Crystal & Space group & Case & Method & Remark & Result \\
\hline
InGaZnO4 (R3m) containing 1.4×10²¹ cm⁻³ of Ce_Ga defects (11.1% of Ga sites) & - & crystal with Ga and Zn in separate layers, periodic array of neutral dopants, at the undoped r2SCAN lattice, no spin-orbit coupling & r2SCAN meta-GGA & the same calculation in HSE06 missed its lab check; the band is ill-defined, so it's taken as rigid; dopant states pin the Fermi level, so the carrier count is an estimate & ε_F − ε_v 2.517 eV; shift of the absorption edge to higher energy 0.772 eV \\
clean GaN(11-20) surface & - & reaction AlCl3(g) → AlCl2* + Cl* (dissociative adsorption; AlCl2 goes to the N atom and Cl to the Ga atom) at two bonded surface atoms (bare Ga and bare N), 1.14 nm² cell & RPBE//r2SCAN+rVV10 & r2SCAN+rVV10 missed its lab check on barriers & reaction barrier with respect to the adsorbed initial state 1.57 eV; TS energy relative to isolated reactants -0.30 eV; E_a,rev 0.16 eV \\
amorphous form of InGaZnO4 & - & O atom (bonded to 1 Ga and 2 Zn; 2.56 Å from the defect) at an O vacancy (charge 0; the missing O was bonded to 1 In, 1 Ga and 2 Zn; nearest metals Ga at 1.8 Å, In at 2.3 Å, Zn at 2.5 Å, Zn at 2.5 Å and Zn at 3.2 Å) & r2SCAN meta-GGA & such values missed their lab check; a learned potential made the glass & ¹⁷O quadrupolar coupling constant C_Q 4.54 MHz; quadrupolar asymmetry 0.14 \\
Mo & Im-3m & kink in the step along [1-11] on the (110) surface, unreconstructed, from the vicinal (15 10 -3) surface with kinks 9.9 Å apart and terraces 8.7 Å wide & DFT (PBEsol) & - & decrease in kink formation energy upon structural relaxation 87 meV; total coordination deficit per kink relative to the straight step (r_cut = 3.25 Å) 0.67 \\
intact Si–Si bond close to the Si4O5N2/Si(001) interface & - & 1.0 Å into the Si from interface 1, total charge 0, reaction: among the atoms of Si-Si + HCl, a step that breaks Si-Si and Cl-H and forms Si-H, Si-Cl and Si-H & HISS + transition-state theory with a kT/h prefactor & one path at one site in one model; a more direct path may be much lower; not checked against measurements & log10 of the ZPE-corrected forward rate constant in s⁻¹ at 125 °C -2.2; log10 of the ZPE-corrected forward rate constant in s⁻¹ at 400 °C 4.2; decadic logarithm of the ZPVE-corrected rate constant of the reverse reaction in s⁻¹ at 125 °C 1.5; decadic logarithm of the ZPVE-corrected rate constant of the reverse reaction in s⁻¹ at 400 °C 6.4 \\
amorphous In-Ga-Zn-O (In:Ga:Zn = 2:1:3) & - & Zn atom (bonded to 4 O; 3.86 Å from the defect) at an O vacancy holding two H (charge 0; as two H on metals; the missing O was bonded to 1 In, 1 Ga and 2 Zn; nearest metals Ga at 1.9 Å, Zn at 2.1 Å, Zn at 2.1 Å, In at 2.4 Å and Zn at 3.3 Å) & r2SCAN meta-GGA & such values missed their lab check; a learned potential made the glass & C_Q(⁶⁷Zn) 25.1 MHz; quadrupolar asymmetry 0.43 \\
amorphous TiO2 with 4.1×10¹⁴ OH/cm² & - & reaction O-H* + HfCl4 → O-HfCl3* + HCl at a full inhibitor layer of butanethiol (bound by BuSH + OH* → C4H9S* + H2O; 2.7 per nm²), 1.46 nm² cell, gas at 10 Pa & transition-state theory on r2SCAN+rVV10 & not checked against measurements; an unconfirmed saddle; one patch of a glass that a learned potential made; with estimated vibrations & log10 of the net rate per site in s⁻¹ at 150 °C, ignoring competing reactions -2.0; log10 of the net rate per site in s⁻¹ at 250 °C, ignoring competing reactions 1.4; log10 of the net rate per site in s⁻¹ at 350 °C, ignoring competing reactions 3.5 \\
bare Cu(111) slab & - & HfCl4 adsorbed on a full inhibitor layer of 1,2,4-triazole (bound by triazole → C2H2N3* + ½ H2; 5.4 per nm²), 1.48 nm² cell & optB88-vdW//r2SCAN+rVV10 & not checked against measurements & energy of molecular adsorption, with negative values meaning bound -1.70 eV \\
gaseous SiMe2(NHMe) & - & name: dimethyl(methylamido)silicon & r2SCAN-D4//ωB97X-D3(BJ) & not checked against measurements & vertical IE 6.60 eV; IP_ad 5.61 eV; E(neutral) − E(anion) with both at the neutral equilibrium geometry 0.00 eV; EA_adiab 0.57 eV; vertical detachment energy (VDE) of the anion 1.31 eV \\
MgF2 (110) surface & - & ligand transfer F* + SiCl2(CH3)2 → Cl* + SiFCl(CH3)2, which hands Cl to a top Mg atom (originally bonded to 5 F), 1.58 nm² cell & r2SCAN+rVV10 & - & ZPVE correction to the activation barrier from the adsorbed state 0.00 eV; change in zero-point energy from the separated reactants to the transition state 0.02 eV; ZPVE correction to the adsorption energy before reaction 0.02 eV \\
elementary step PF* → F* + P* on the Si-terminated (011) facet of IrSi (indexed in the cell with b < a < c) & - & - & harmonic transition-state theory on rev-vdW-DF2 & this method missed its lab check on barriers & log10 of the forward rate constant in s⁻¹ at 200 °C 10.8; log10 of the forward rate constant in s⁻¹ at 300 °C 11.1; log10 of the forward rate constant in s⁻¹ at 400 °C 11.3; 300 °C reverse rate constant per site at unit coverages, log10(k/s⁻¹) 3.5 \\
gas-phase reaction Mo(iPr)F5 → MoF5 + iPr & - & - & a collision-limit estimate on PBE0-D3(BJ) & not checked against measurements & log10 of an upper bound on the high-pressure rate constant in s⁻¹ at 200 °C 9.4; log10 of an upper bound on the high-pressure rate constant in s⁻¹ at 300 °C 11.3; log10 of an upper bound on the high-pressure rate constant in s⁻¹ at 400 °C 12.5 \\
gas-phase dissociative electron attachment e⁻ + SnH(NMe2) → SnH + NMe2⁻ & - & - & ωB97M-V//ωB97X-D3(BJ) & not checked against measurements & thermochemical threshold E_th(0 K) 2.18 eV \\
gaseous SiFBrI2⁻ & - & doublet, anion of: bromofluorodiiodosilane & ωB97X-D3(BJ) & - & ZPE 0.142 eV; harmonic frequency of the softest vibrational mode 42 1/cm; highest harmonic vibrational frequency 822 1/cm \\
reaction vtms* → Si(CH3)3* + CH2CH* on Al-terminated θ-CuAl2(001) & - & vtms: vinyltrimethylsilane, SiC5H12 & r2SCAN+rVV10//rev-vdW-DF2 & the same calculation in rev-vdW-DF2 missed its lab check & intrinsic activation energy of the surface step, from the adsorbed reactant 1.30 eV; transition-state level on the energy profile, with the gas-phase reactant as zero -0.40 eV \\
amorphous Al2O3 with 7.2×10¹⁴ OH/cm² & - & Mo(CO)6 adsorbed on a full inhibitor layer of benzenethiol (bound by PhSH + OH* → C6H5S* + H2O; 2.7 per nm²), less one molecule per cell,, 1.11 nm² cell, gas at 10 Pa & transition-state theory on HSE06-D3(BJ)//r2SCAN+rVV10 & not checked against measurements; a better pose may have been missed; one patch of a glass that a learned potential made; the slab has a lower form; with estimated vibrations & log₁₀ of the equilibrium fractional surface coverage of the undissociated molecule at 250 °C, reactions excluded -6.9 \\
magnesium oxide & Fm-3m & PKA on the Mg sublattice, bonded to 6 O, 184-atom cell at 0 K, kicked along [-0.03 0.87 1], 41° from pointing at a bonded neighbour, on a line that passes 0.2 Å from the Mg atom 3.0 Å ahead, one trajectory after a recoil of 39.1 eV & r2SCAN meta-GGA & not checked against measurements; may depend on the cell's size, as an interstitial ended nearer an image of its vacancy & E_stored (relaxed defect configuration) 9.89 eV \\
Si2N2O & Cmc21 & C on N's site next to a vacancy of O, charge +2, spin 1/2, about C1 symmetry, nucleus: C with 3 Si at 1.80 to 1.81 Å, part of the defect and with the most spin & PBEsol on HSE06 geometries & - & carbon-13 contact hyperfine coupling 48.3 MHz; ¹³C anisotropic hyperfine parameter b (A∥ = a + 2b) 61.5 MHz; integrated spin magnetization in the atom's Voronoi volume 0.733 electrons \\
gas-phase dissociative ionization e⁻ + Me2CO → CH3C(O)CH2⁺ (rearranged) + H + 2 e⁻ & - & parent molecule: acetone & CCSD(T)//ωB97X-D3(BJ) & - & thermochemical threshold E_th(0 K) 10.84 eV \\
Zn2AuAg & Fm-3m & - & DFT (PBEsol) & not checked against measurements & total EPC strength λ 0.425; transport EPC constant λ_tr 0.473; logarithmically averaged phonon energy ħω_log 7.80 meV \\
polar orthorhombic (Pca21) ZrO2 with Ge on 6.25% of the cation sites & - & (111) film at +2% biaxial strain, one quasi-random Zr30Ge2O64 cell, uniform polarization reversal with the polar and spacer layers swapping roles & DFT-LDA & the same calculation in r2SCAN+rVV10 missed its lab check; the polar phase is strongly distorted; real films switch at far lower fields & intrinsic switching field from the maximum slope of the energy path, forward 5.2 MV/cm; intrinsic coercive field for backward switching, from the steepest slope of the energy path 5.2 MV/cm \\
amorphous indium-gallium oxide (1:5 In:Ga) & - & O atom (bonded to 3 Ga; 3.38 Å from the defect) at an O vacancy holding one H (charge -1; as H on metal; the missing O was bonded to 3 Ga; nearest metals Ga at 1.9 Å, Ga at 2.0 Å, Ga at 2.6 Å, Ga at 3.2 Å and Ga at 3.4 Å) & r2SCAN meta-GGA & not checked against measurements; a learned potential made the glass; metals trap two of the electrons, and in HSE06 such forms are almost never as stable as charge +1; without the cell's charged background, about 0.2 eV higher per unit of positive charge; with the core hole its sign may differ & initial-state O 1s core-level shift (CLS) from the mean O binding energy in the defect-free film -0.13 eV; initial-state O 1s core-level binding energy shift relative to the same atom in the defect-free structure -0.22 eV \\
NiSi2 & - & (331) surface, fluorite structure, unreconstructed, terrace ending in a whole Si-Ni-Si layer, vicinal to (111), lowest-energy edge termination in PBEsol at midway chemical potentials, whose least coordinated atom is Ni with 6 neighbours, stoichiometric & DFT (PBEsol) & not checked against measurements & surface energy per unit area 1.35 J m⁻² \\
polar orthorhombic (Pca21) Hf0.5Zr0.5O2 & - & clamped to the polar phase's (111) plane at +2% biaxial strain, in its own lowest orientation, one quasi-random Hf16Zr16O64 cell & r2SCAN+rVV10 & - & ECN(Hf) 6.7; mean bond distance of Hf to its bonded neighbours 2.143 angstrom; ECN(Zr) 6.6; mean bond distance of Zr to its bonded neighbours 2.154 angstrom; ECN(O) 3.4; mean bond distance of O to its bonded neighbours 2.148 angstrom \\